Computed values

Task: estimate the r²SCAN+rVV10//rev-vdW-DF2 result for the reaction C2H5* → CH3* + CH2* on Co(0001) (remark: the same calculation in rev-vdW-DF2 missed its lab check).
Answer: activation barrier from the adsorbed reactant 1.31 eV

Q: What does r²SCAN+rVV10//rev-vdW-DF2 give for CCC* → C2* + C* on Rh(211) (remark: the same calculation in rev-vdW-DF2 missed its lab check; the slab's lower magnetic state isn't used)?
A: The activation barrier from the adsorbed reactant is 1.04 eV.

Q: What does optB88-vdW//rev-vdW-DF2 give for the reaction CHCCCH* → CHCCC* + H* on Mo(321) (remark: the same calculation in rev-vdW-DF2 missed its lab check)?
A: The activation barrier from the adsorbed reactant is 0.77 eV and the energy of the transition state relative to the gas-phase reactant is -4.61 eV.

Q: What does RPBE//rev-vdW-DF2 give for dissociation of adsorbed SiCl3F into SiCl2F* and Cl* on Si-terminated Mo5Si3(110) (remark: the reactant is unbound in this method, so this means little)?
A: The activation barrier from the adsorbed reactant is 0.83 eV.

Task: estimate the r²SCAN+rVV10//rev-vdW-DF2 result for the TiSi2(131) surface step SiH2F(ad) → SiH2(ad) + F(ad) (Strukturbericht C54, Si/Ti-terminated, cell edges a < b < c) (remark: the same calculation in rev-vdW-DF2 missed its lab check).
Answer: activation barrier from the adsorbed reactant 0.09 eV

Task: estimate the RPBE//rev-vdW-DF2 result for the splitting of surface-bound SiBr into adsorbed bromine and silicon atoms on Si-terminated tetragonal MoSi2(112) (remark: the surface itself rearranges).
Answer: activation barrier from the adsorbed reactant 0.25 eV

Task: estimate the optB88-vdW//rev-vdW-DF2 result for the H-transfer step from adsorbed CH3NH2 to the Ru(10-15) surface, CH3NH2* → CH2NH2* + H* (remark: the same calculation in rev-vdW-DF2 missed its lab check).
Answer: activation barrier from the adsorbed reactant 0.58 eV and energy of the transition state relative to the gas-phase reactant -0.98 eV

Q: What does optB88-vdW//rev-vdW-DF2 give for the reaction AlCl* → Al* + Cl* on Al/Ni-terminated NiAl(110) precovered with 10.7 O per nm² (periodic surface cell of 0.94 square nanometres) (remark: the same calculation in rev-vdW-DF2 missed its lab check on clean surfaces' barriers; the surface itself rearranges; only an estimate, as no saddle converged; the top lies below the separated reactants or products)?
A: The activation barrier from the adsorbed reactant is 1.04 eV and the reverse activation barrier from the separately adsorbed products is -0.48 eV.